First-principles data

Crystal, Case, Functional, Remark, Result
amorphous HfO2 with 6.7 OH/nm², "reaction Hf(NMe2)4 → HfC8H24N4(H)* (in which the surface's O-H bond parts, with what it took from the surface in brackets; Hf(NMe2)4 = tetrakis(dimethylamido)hafnium) at a full inhibitor layer of (3-aminopropyl)triethoxysilane (bound by APTES + H* → SiC7H18NO2* + C2H6O; 1.7 per nm²), less one molecule per cell,, 1.19 nm² of surface per supercell", optB88-vdW//r²SCAN+rVV10, "not checked against measurements; from a constrained structure, not a true saddle; one patch of a glass that a learned potential made; the reference layer relaxed to a lower form", ΔETS (vs. separated reactants) -1.32 eV; reaction barrier from the adsorbed state 0.31 eV
bare TiN(100) surface, "reaction Ru(EtCp)2 → C14H17Ru* + H* (by C-H scission, on the surface's metal atoms; Ru(EtCp)2 = bis(ethylcyclopentadienyl)ruthenium) at a full inhibitor layer of (dimethylamino)dimethyl(octyl)silane (bound by SiMe2(nOct)(NMe2) → SiC12H28N* + ½ H2; 1.1 per nm²), 1.78 nm² of surface per supercell", optB88-vdW//r²SCAN+rVV10, not checked against measurements, "ΔETS (vs. separated reactants) 1.00 eV; transition-state energy difference between the inhibited and uninhibited surfaces (inhibited − uninhibited, each at its best site) 0.79 eV; reaction energy to the adsorbed products, relative to the separated reactants 0.77 eV"
amorphous SiO2 with 4.1 OH/nm², "dicobalt hexacarbonyl tert-butylacetylene adsorbed on a full inhibitor layer of (dimethylamino)trimethylsilane (bound by SiMe3(NMe2) + H* → SiC3H9* + C2H7N; 2.8 per nm²), 1.45 nm² of surface per supercell", transition-state theory on optB88-vdW//r²SCAN+rVV10, not checked against measurements; one patch of a glass that a learned potential made; the slab has a lower form; with estimated vibrations, "150 °C rate constant for desorption as the intact molecule, as log10(k/s⁻¹) 9.4; 250 °C rate constant for desorption as the intact molecule, as log10(k/s⁻¹) 11.2; 350 °C rate constant for desorption as the intact molecule, as log10(k/s⁻¹) 12.5"